We ran HISS on an O vacancy with added Cl near the interface of orthorhombic Hf0.5Zr0.5O2(100) on amorphous SiO2 (0.7 Å into the orthorhombic Hf0.5Zr0.5O2 from interface 1) (remark: one site in one model; a lower state of another sort isn't counted; not checked against measurements) and found that its binding energy (positive if bound) relative to a free Cl atom (Fermi level at the VBM of orthorhombic Hf0.5Zr0.5O2) is -1.85 eV and its binding energy (positive if bound) relative to a free Cl atom (Fermi level at mid-gap of orthorhombic Hf0.5Zr0.5O2) is 1.38 eV.
When the O(N)–Hf(Si) complex in β-silicon nitride (space group P63/m) (charge 0, spin 1/2, on the N site with 3 Si at a mean 1.73 Å, about Cs symmetry, nucleus: O with 2 Si at 1.70 Å and 1 Hf at 2.08 Å, part of the defect, 2.08 Å from the atom with the most spin) is calculated with r2SCAN on HSE06 geometries (remark: this charge is never the stable one), the oxygen-17 quadrupole coupling constant (QCC) is -5.00 MHz and the spin density integrated over the atom's Voronoi cell is 0.031 electrons.
When an O atom (neighbours Zn at 2.09 Å (which has 4 O), In at 2.11 Å (5 O), In at 2.16 Å (5 O), In at 2.21 Å (6 O)) in amorphous In-Zn oxide (In:Zn = 5:1) (defect-free, quenched sample 6, 1 eV broadening, energy scale calibrated to ZnO's measured peak) is calculated with r2SCAN with half a core hole (remark: not checked against measurements; a learned potential made the glass), the O K-edge σ_abs at peak 1 of 2 is 0.99 Mb and the cross section at the 2nd of 2 maxima in the O K-edge NEXAFS is 1.19 Mb.
We ran HSE06-D3(BJ)//r2SCAN+rVV10 on the reaction Co* + 2 F* + 2 Al(CH3)3(g) → Co vacancy + Co(CH3)2(g) + 2 AlF(CH3)2(g) at a top Co atom (originally bonded to 5 F) on CoF2 surface with (110) orientation (1.25 nm² cell) (remark: r2SCAN+rVV10 missed its lab check on which materials etch) and found that its overall reaction energy, normalised to the number of atoms removed is 3.00 eV.